First-principles data

Sr12CoMo11O48 (C2)
functional: r2SCAN+U
heat of formation: -2.56 eV per atom

KCoGa6 (P4/mmm)
functional: r2SCAN+rVV10
heat of formation: -0.12 eV per atom

Sc2HfPb2N2 (P-3m1)
functional: r2SCAN meta-GGA
heat of formation: -1.25 eV per atom

NaInTe (Pnma)
functional: r2SCAN meta-GGA
heat of formation: -0.63 eV per atom